formula	space group	functional	volume [Å³/atom]
Sc6Sn2N	Fm-3m	DFT (r2SCAN)	20.2